r2SCAN meta-GGA predicts that Ca2YSc [P4mm, tetragonal] has a L* of 84, a CIELAB a* (+ red, − green) of -3, a b* value of 13 and a CIE 1976 a,b chroma of 13.
r2SCAN meta-GGA gives Cu6Zn5 [Immm, orthorhombic] a L* of 87, a CIELAB a* (+ red, − green) of 4, a b* value of 15 and a CIE 1976 a,b chroma of 16.
r2SCAN meta-GGA predicts that La2MgIr4Sn3 [P-4m2, tetragonal] has a L* of 77, a CIELAB a* (+ red, − green) of -1, a b* value of -1 and a CIE 1976 a,b chroma of 2.
r2SCAN meta-GGA predicts that TaCuAl [Amm2, orthorhombic] has a L* of 79, a CIELAB a* (+ red, − green) of 0.00, a b* value of 5 and a CIE 1976 a,b chroma of 5.
r2SCAN meta-GGA predicts that Y6Ru5In [Cmmm] has a L* of 73, a CIELAB a* (+ red, − green) of 7, a b* value of 8 and a CIE 1976 a,b chroma of 10.
r2SCAN meta-GGA predicts that Ni2CuZn [Cm, monoclinic] has a L* of 81, a CIELAB a* (+ red, − green) of 1, a b* value of 4 and a CIE 1976 a,b chroma of 4.
r2SCAN meta-GGA gives CaYRhAg [P4mm, tetragonal] a L* of 79, a CIELAB a* (+ red, − green) of 3, a b* value of 12 and a CIE 1976 a,b chroma of 12.
r2SCAN meta-GGA predicts that RuAl2 [I4/mmm, tetragonal] has a L* of 73, a CIELAB a* (+ red, − green) of 1, a b* value of -6 and a CIE 1976 a,b chroma of 6.
r2SCAN meta-GGA predicts that Pd8GaSn2 [Immm, orthorhombic] has a L* of 80, a CIELAB a* (+ red, − green) of 1, a b* value of 6 and a CIE 1976 a,b chroma of 6.
r2SCAN meta-GGA gives ScTi2Al5 [I4/mmm] a L* of 80, a CIELAB a* (+ red, − green) of -1, a b* value of 2 and a CIE 1976 a,b chroma of 2.
r2SCAN+rVV10 gives La4Pd3Te8 [P-4m2, tetragonal] a L* of 74, a CIELAB a* (+ red, − green) of -6, a b* value of 3 and a CIE 1976 a,b chroma of 7.
r2SCAN meta-GGA gives Nb6P2N [C2/m] a L* of 79, a CIELAB a* (+ red, − green) of 1, a b* value of 1 and a CIE 1976 a,b chroma of 2.
r2SCAN meta-GGA predicts that Sr2NiZn3 [Pmm2, orthorhombic] has a L* of 85, a CIELAB a* (+ red, − green) of -2, a b* value of 6 and a CIE 1976 a,b chroma of 7.
r2SCAN meta-GGA gives CaAu2Al3 [C2/m] a L* of 80, a CIELAB a* (+ red, − green) of 2, a b* value of 4 and a CIE 1976 a,b chroma of 5.
r2SCAN meta-GGA gives Th2NbB6C3 [P6/mmm, hexagonal] a L* of 73, a CIELAB a* (+ red, − green) of 9, a b* value of 7 and a CIE 1976 a,b chroma of 12.
r2SCAN meta-GGA gives La2RuAg [Amm2, orthorhombic] a L* of 79, a CIELAB a* (+ red, − green) of 0.00, a b* value of 3 and a CIE 1976 a,b chroma of 3.